r²SCAN+rVV10 predicts that the Zn_Ge defect in Fe2Ge2Yb (space group I4/mmm) (1/10 substitution) has a substitution energy of 1.06 eV.
r2SCAN predicts that Cd2Mg2S3Te (space group P3m1) has a lattice constant a of 4.218 Å and a lattice constant c of 13.68 Å.
HSE06 predicts that Pd7WAl16 (space group P4/mmm) (far pair) (remark: doubtful: it includes the strain energy of another functional's geometry) has an interaction energy of the pair (negative for attraction) of -0.189 eV.
r2SCAN predicts that the v_Ba (q = 0) defect (13-fold site) in Ba2MgSr (space group P4mm) (32-atom supercell, elemental reference states) has a defect formation energy of 1.42 eV.
r2SCAN predicts that the P_Nb (q = 0) defect (site 2 of 5) in ordered Ta0.375Nb0.625P (space group Cm) (calculated in a cell of 32 atoms) has a density of states within about 0.4 eV of the Fermi level of 0.323 states/eV per atom.
optPBE-vdW predicts that B3GaMo3 (space group Imm2) (remark: doubtful: it includes the strain energy of another functional's geometry) has an energy of mixing from Mo3B4 and Mo3Ga4 in the Immm structure of 23.31 meV/atom.
r2SCAN gives Ag3CoZn4 (110) (space group P4/mmm) (t_film = 4.0 Å) (remark: doubtful) a work function of 4.22 eV.
r2SCAN predicts that the Ga_Hg defect in CdHgSTe (space group I2_12_12_1) (1/8 substitution) has a substitution energy of -0.21 eV.
r²SCAN+D3(BJ) predicts that a 2D sheet of NbS2 (space group R3m) (number of layers: 4) has a cleavage energy of 0.59 J/m2.
PBEsol predicts that the Na_Fe defect in Co2FeGa (space group Fm-3m) (1/8 substitution) has a substitution energy of 2.62 eV.
LDA predicts that a 2D sheet of NbTe2 (space group P-6m2) (number of layers: 3) has a density of states within about 0.2 eV of the Fermi level of 1.018 states/eV per atom.
GAM predicts that the v_Mo (q = 0) defect in MoPd6Zn (space group P4/mmm) (calculated in a cell of 32 atoms) has a density of states within about 0.4 eV of the Fermi level of 0.799 states/eV per atom.